Calculated properties

When a pair of substitutional sulfur atoms on the Cu sublattice of Cu in Fm$\bar{3}$m, cubic (108-site supercell, 3.12 Å apart, on lattice sites 2.53 Å apart, sharing no host neighbours) is calculated with RPBE on rescaled r²SCAN geometries (remark: the same calculation in r2SCAN missed its lab check on indium's pairs in Cu and Ag; the interaction reaches far, so further shells and periodic images may matter), the binding energy E$_{b}$ (positive values indicate an attractive interaction) is 0.332 eV.
We ran CCSD(T)//ωB97X-D3(BJ) on the gas-phase dissociative ionization e⁻ + WOI → WI⁺ + O + 2 e⁻ (remark: not checked against measurements; some of this molecule's thresholds have a large triples correction) and found that its thermochemical threshold E$_{th}$(0 K) is 15.09 eV.
When the gas-phase reaction Ru(tmm)(CO)2 + SiH3NHSiH3 → RuH(N(SiH3)2)(tmm)(CO)2 (second reactant: a molecular model of an imide bridge; surface modeled: silicon nitride; tmm: trimethylenemethane) is calculated with ωB97X-D3(BJ), the entropy change from separated reactants to the triplet-path TS at 298 K and 1 bar is -171.7 J/(mol K) and the zero-point energy contribution to the activation enthalpy relative to the separated reactants on the triplet pathway is -17.9 kJ mol⁻¹.
We ran RPBE//rev-vdW-DF2 on the reaction SiBr4* → SiBr3* + Br* on Si-terminated C54-TiSi2(111) (remark: the reactant is unbound in this method, so this means little) and found that its reaction barrier measured from the adsorbed reactant is 0.62 eV.
When one H$_{2}$ molecule on unsupported monolayer h-BN containing a four-vacancy cluster (one N site and its three first neighbors) with substitutional O at its 6 edge sites is calculated with HSE06-D3(BJ) on r²SCAN+rVV10 geometries (remark: r2SCAN+rVV10 missed its lab check on the few such cases measured; partly strain, at r2SCAN+rVV10's lattice constant), the permeation transition-state energy relative to the gas phase is 0.248 eV and the penetration barrier relative to the physisorption minimum is 0.33 eV.
We ran r²SCAN on an O atom (bonded to 2 In, 1 Ga and 1 Zn; 3.25 Å from the defect) at interstitial H (charge +1; as a hydroxyl; nearest metals Ga at 2.5 Å, Zn at 2.5 Å, Zn at 2.7 Å, Ga at 2.7 Å and Ga at 2.8 Å) in amorphous InGaZnO$_{4}$ (remark: such values missed their lab check; a learned potential made the glass; includes a lasting rearrangement of the glass) and found that its ¹⁷O C_Q is -2.36 MHz and its electric-field-gradient (EFG) asymmetry η is 0.81.
We ran rev-vdW-DF2 on SiHOC(CH3)(CHC(CH3)(O)) adsorbed on Mo(111) and found that its shortest interfacial C–Mo bond, adsorbate C to surface Mo is 2.29 Å, its shortest interfacial O–Mo bond, adsorbate O to surface Mo is 2.14 Å, its shortest interfacial Si–Mo bond, adsorbate Si to surface Mo is 2.54 Å, its shortest interfacial H–Mo bond, adsorbate H to surface Mo is 1.90 Å, its largest C-C bond length inside the adsorbate is 1.51 Å and its r$_{max}$(C–O), adsorbate-internal bonds is 1.41 Å.
We ran r²SCAN+rVV10 on a P atom (in HP; bonded to H, and to O and 2 Ir of the surface) of reacted PH3 (split into HP (on Ir and O), OH (with O from the slab, with no bond to the surface) and H (on Ir)) on Ir(111), with a quarter layer of O in fcc hollows (2×2) (coverage 0.98 per nm²) (remark: other products may be lower) and found that its bond distance R(P–H) is 1.41 Å, its bond length between adsorbate P and surface O is 1.61 Å, its shortest P(adsorbate)–Ir(surface) bond length is 2.22 Å, its longest P–Ir(surf) bond length is 2.26 Å and its z − z(top heavy atom of the adsorbate-free surface) is 0.7 Å.
When the gas-phase reaction SiH2Cl2 + NH3 → SiHCl2(NH2) + H2 is calculated with ωB97M(2)//PBE0-D3(BJ) (remark: not checked against measurements; the barrier from the reactants' complex may be much higher), the H$_{TS}$ − ΣH(separated reactants) at 298 K, one step is 151.5 kJ mol⁻¹.
When Si(CH$_{3}$)$_{3}$(OC(CF$_{3}$)(CHC(CF$_{3}$)(O)))* on Ru(0001) is calculated with r²SCAN+rVV10//rev-vdW-DF2 (remark: the same calculation in rev-vdW-DF2 missed its lab check), the surface binding energy of the adsorbate, E$_{b}$ (negative if bound) is -3.53 eV and the formation energy referenced to gas-phase CH$_{4}$, SiH$_{4}$, H$_{2}$O, HF and H$_{2}$ is 7.19 eV.
We ran scalar-relativistic r²SCAN on the oxygen–tin neutral-atom pair in isolation (lowest-energy electronic solution found, interaction potential in units of the bare nucleus–nucleus Coulomb energy) (remark: not checked against measurements) and found that its screening function φ(0.5 Å) is 0.0710, its screening function φ(0.6 Å) is 0.0476, its screening function φ(0.7 Å) is 0.0325, its screening function φ(0.8 Å) is 0.0226, its screening function φ(0.9 Å) is 0.0159 and its screening function φ(1 Å) is 0.0111.
When the etch step (*Si)2(*SiH)Si(NH2) + HF(g) + H2O(g) → (*Si)2(*SiH)SiF + H2O(g) + NH3(g) (HF replacing NH2, with H2O as the proton's relay) on Si(100)-(2×1), with one NH2 and one H on each dimer, and every NH2 on the same side of the row (1.18 nm² cell) is calculated with r²SCAN+rVV10, the change in supercell dipole along the outward surface normal, from the pre-reaction surface to the post-reaction surface free of gaseous products is -0.10 e Å.
We ran rev-vdW-DF2//r²SCAN+rVV10 on the etch step (*O)2SiF2 + COF2(g) → (*O)SiF3 + *OCOF (COF2 breaking the Si-O back bond; once the site has reacted with 1 HF) on fluorine-covered α-cristobalite SiO$_{2}$(101) at 4.9 F atoms/nm² (computational cell spanning 1.63 nm² in the surface plane) (remark: not checked against measurements) and found that its adsorption energy of the pre-reaction complex (negative if exothermic) is -0.22 eV, its reaction energy from separated reactants to product is -0.12 eV and its E(product) − E(separated reactants) at the best site found is -0.38 eV.
We ran rev-vdW-DF2 on the elementary step SiH$_{2}$I$_{2}$* → SiH$_{2}$I* + I* on the Si-terminated (011) surface of MnP-type RhSi (axes b < a < c) (remark: this method missed its lab check; it probably has a faster way to split) and found that its reaction barrier measured from the adsorbed reactant is 0.47 eV and its E$_{a}$,app (from the gas-phase reactant) is -0.30 eV.
We ran ωB97M-V without VV10//ωB97X-D3(BJ) on gaseous WEtCl5 (name: pentachloro(ethyl)tungsten) (remark: not checked against measurements) and found that its orientationally averaged static electronic polarizability is 22.6 Å3.
When dissociative electron ionisation of isolated TiO(OH) (products: TiO, OH⁺, 2 e⁻) is calculated with r²SCAN-D4//ωB97X-D3(BJ) (remark: not checked against measurements), the thermochemical threshold E$_{th}$(0 K) is 17.53 eV.